DFT results

monoclinic ZrO2 (P21/c), Cl on O's site next to interstitial O, charge -2, spin 1/2, on the O site with 3 Zr at a mean 2.09 Å, about C1 symmetry, nucleus: Zr with 7 O at 2.05 to 2.21 Å, 3.38 Å from the atom with the most spin
functional: HSE06
remark: hardly checked against measurements for such a metal; the orbital term is left out, and may be large; the isotropic part lacks core polarization
axial ⁹¹Zr hyperfine coupling b (A∥ = a + 2b): 0.62 MHz